Computed values

Calculations on Ba3SSe2 in Immm with PBEsol yield a bulk modulus B0 of 42 GPa. With MACE-MPA-0 (machine-learned potential), we obtain for AlO2STi4 in P-6m2 (remark: doubtful: it relaxed to a cell whose proportions differ from the given one's by over 8%) a bulk modulus B0 of 155 GPa. Calculations on Cd2Br5Cl in C2 with PBEsol yield a bulk modulus B0 of 3 GPa. Calculations on CaCdCs2P2 in P-4m2 with N12 yield a bulk modulus B0 of 19 GPa. With PET-OMat-S (machine-learned potential), we obtain for CoRuY4 in I422 a bulk modulus B0 of 68 GPa. Calculations on CaO2 in C2/c with r2SCAN yield a bulk modulus B0 of 100 GPa. Calculations on AgAl2CaGa in I4mm with PET-OMat-S (machine-learned potential) yield a bulk modulus B0 of 64 GPa. Calculations on Te4V2Zn in C2/m with MACE-MPA-0 (machine-learned potential) yield a bulk modulus B0 of 42 GPa. Calculations on Cd3HgSe5TeZn2 in Cm with PET-OMat-S (machine-learned potential) yield a bulk modulus B0 of 45 GPa. With PBEsol, we obtain for BaBr6Ir in R-3m a bulk modulus B0 of 25 GPa. With PBEsol, we obtain for Mg2Zn3S2Te3 in Imm2 a bulk modulus B0 of 50 GPa. With PET-OMat-S (machine-learned potential), we obtain for HfScZr2 in P4/mmm a bulk modulus B0 of 77 GPa.